First-principles data

Crystal; Symmetry; Case; Functional; Remark; Result
Cs2Y2Hg2SeS5; Amm2; -; MACE-MPA-0 (machine-learned potential); -; "polycrystalline shear modulus in the Voigt-Reuss-Hill approximation 14.43 GPa; VRH-averaged elastic modulus E 36.60 GPa; maximum zone-centre vibrational frequency of the computational cell 308.6 1/cm; CsYHgSe3–CsYHgS3 mixing energy (Cmcm endmembers as reference) 0.266 meV per atom; ν (Hill average) 0.268; v_L (polycrystal) 3.053 km s⁻¹"
PdNiSi2; Pmc21; (010) surface, 5.9 Å film; LDA; doubtful: it includes the strain energy of another functional's geometry; specific surface energy 2.18 J/m²
ScGaAl2N4; Pm; Zr substituting for Sc, under +3% of biaxial strain in the (010) plane ({11-20} on the underlying hexagonal axes), 1 in 4; PBEsol; -; "total spin moment m_s of the cell 0.926 Bohr magnetons; maximum local spin moment 0.141 Bohr magnetons"
ScGe2SbTe5; P3m1; neutral Sb vacancy, 36-atom cell; rev-vdW-DF2; -; "calculated largest energy gap near the Fermi level 0.538 eV; calculated occupied-unoccupied gap 0.000 eV"
trigonal ReSSe; P-3m1; -; PBE+D3(BJ); -; "a 3.142 angstrom; length of lattice vector c 12.51 angstrom; D_calc 9.228 g cm⁻³; average nearest-neighbour interatomic distance 2.432 angstrom; mean interlayer distance 6.254 angstrom"
TiVGe2Si2; F222; (110) surface, 8.2 Å film; r2SCAN; -; N(E) within ~0.2 eV of E_F 0.689 states/eV per atom
tetragonal hafnium(IV) silicate (HfSiO4); I4_1/amd; (110) surface plane, thickness t = 7.0 Å; PBEsol; -; ionization energy 7.88 eV
Ni2In3; P-3m1; (0001) surface, 10.6 Å film; PBEsol; -; electron work function 4.17 eV